{"formula": "BaAgBr3", "sg": "Cmcm, orthorhombic", "xc": "r²SCAN+rVV10", "magnetic moment [Bohr magnetons per atom]": 0.00}
{"formula": "GaICl4", "sg": "C2/m, monoclinic", "xc": "rev-vdW-DF2", "V/N [A^3/atom]": 32.2}
{"formula": "MgGa2Br8", "sg": "P-1, triclinic", "xc": "r²SCAN+rVV10", "magnetic moment [Bohr magnetons per atom]": 0.00}
{"formula": "RbNbWO6", "sg": "Imma", "xc": "r2SCAN", "magnetic moment [Bohr magnetons per atom]": 0.00}
{"formula": "Ba2Pt", "sg": "R-3m, rhombohedral", "xc": "r2SCAN", "mass density [g cm⁻³]": 5.65, "signed distance to the hull of all other phases (positive above) [meV per atom]": -37, "cohesion energy [eV atom⁻¹]": 3.97, "density of states at the Fermi level [per eV per atom]": 0.46}
{"formula": "dipotassium tetratungstate", "sg": "P6, hexagonal", "xc": "LDA", "largest e33 over all crystal orientations [C m⁻²]": 7.79, "largest d33 over all crystal orientations [pC/N]": 48.7, "maximum piezoelectric voltage constant g33 [mV m/N]": 66.1, "max. piezoelectric shear coefficient d_shear [pC/N]": 53.1, "piezoelectric d coefficient for hydrostatic loading [pC/N]": 7.7, "largest squared coupling factor of the longitudinal thickness mode [%]": 45.6}
{"formula": "CaAlSiH", "sg": "P3m1", "xc": "r2SCAN", "ΔEf [eV atom⁻¹]": -0.47}
{"formula": "Zr5Bi3Se", "sg": "P6_3/mcm, hexagonal", "xc": "isotropic Eliashberg theory in r²SCAN", "isotropic Eliashberg Tc (r2SCAN) [K]": 1.4}
{"formula": "RbTaB2O6", "sg": "Ima2", "xc": "r2SCAN", "ΔEf [eV atom⁻¹]": -2.78}
{"formula": "Ru2PdBe2", "sg": "I4/mmm, tetragonal", "xc": "linear response in PBEsol", "dimensionless e-ph coupling constant": 0.46}
{"formula": "ScCdAsSe", "sg": "P3m1, trigonal", "xc": "HSE06+D3", "magnetic moment [Bohr magnetons per atom]": 0.00}
{"formula": "Zr2S", "sg": "Pnnm, orthorhombic", "xc": "r²SCAN+rVV10, for the best-conducting or the mean polarisation", "remark": "above a zero of ε1 at 4.17 eV that is too damped to count", "lowest plasmon energy (best-conducting or mean polarization) [eV]": 19.86}